Calculated properties

LDA predicts that ZnPbSSe (space group P3m1, #156) (uniaxial strain ε = -3% along [0001]) has a cell volume per atom of 22.3 Å³/atom. HSE06@PBE gives BaO (space group Fm-3m, #225) (lattice parameters set to SrO values) a calculated energy gap of 2.55 eV. When unstrained BaO (NaCl structure, Fm-3m) is measured, the band gap is 3.98 eV (2 K, direct, at X).